Calculated properties

KTlCl2 (P-3m1), on the lattice of KTlBr2 by PBEsol → shear modulus (Hill average) 6.31 GPa, Young's modulus (Hill average) 15.70 GPa, elastic constant C11 17.94 GPa, elastic constant C12 6.19 GPa, elastic constant C13 4.62 GPa
Ni3Pd (P-6m2) by EAM (force field) → shear modulus (Hill average) 55.00 GPa, Young's modulus (Hill average) 146.0 GPa, elastic constant C11 240.2 GPa, elastic constant C12 124.7 GPa, elastic constant C13 79.22 GPa, elastic constant C33 228.1 GPa